First-principles data

rVV10 gives a free-standing 2D crystal of ZrSnS4 an ionization potential of 6.7 eV. PBE gives a sheet of Zr2S2SeTe an ionization potential of 5.0 eV.